Within HSE06, a sheet of CrPS3Te [C2/m] (2 layers) is found to have a total magnetic moment per atom of 0.50 μB per atom.
Within r²SCAN, the (110) surface of Fe-Pt-Ni compound FePt4Ni4 [I4/mmm, no. 139] (thickness t = 11.1 Å) is found to have a total magnetic moment per atom of 0.91 μB per atom.
The (11-20) surface of hexagonal CsVCl3 [P63/mmc] (14.4 Å film) was studied in HSEsol (remark: not the ground state), where its total magnetic moment per atom equals 0.60 μB per atom.
Within PBEsol, the (001) surface of cotunnite-type MnF2 [Pnma] (6.9 Å film) (remark: not the ground state) is found to have a total magnetic moment per atom of 1.67 μB per atom.
Mg2Cr2O7 (magnesium chromium oxide) [C2/m, no. 12] was studied in HSE06, where its total magnetic moment per atom equals 0.18 μB per atom.
Within PBEsol, the Fe-Pt-Pd-Ni compound FePt2Pd2Ni3 [P2/m, no. 10] is found to have a total magnetic moment per atom of 0.79 μB per atom.
Within rVV10, a sheet of CoSeBr [Pmmn] (2 layers) is found to have a total magnetic moment per atom of 0.03 μB per atom.
Fe6InGe (iron indium germanide) [P4/mmm, no. 123] was studied in PBEsol, where its total magnetic moment per atom equals 1.70 μB per atom.
the Sc-Mn-Rh compound Sc2MnRh3 [Cmmm, no. 65] was studied in r²SCAN, where its total magnetic moment per atom equals 0.76 μB per atom.
the Ni-Fe-Co compound Ni2Fe2Co3 [Cm, no. 8] was studied in TM, where its total magnetic moment per atom equals 1.62 μB per atom.
BrCrSe [P3m1, no. 156] was studied in rVV10, where its total magnetic moment per atom equals 1.00 μB per atom.
Within HSE06, the Ru-Co-Ni compound RuCoNi [I4mm, no. 107] (remark: doubtful) is found to have a total magnetic moment per atom of 1.47 μB per atom.